DFT results

[DFT-r2SCAN] wurtzite MgSe(11-20), 8.4 Å thick film: surface energy = 0.50 J/m²